Calculated properties

Formula & Space group & System & Functional & Result \\
\hline
Cr3Co & Pm-3n & - & r2SCAN meta-GGA & density of states within about 0.2 eV of the Fermi level 0.815 states/eV per atom; spin polarisation near the Fermi level 7.49 %; largest spin moment on one atom 1.469 μB \\
Zr2W3TiC6 & P4mm & at the lattice parameters of Ta2W3TiC6 & DFT-LDA & density of states within about 0.4 eV of the Fermi level 0.355 states/eV per atom \\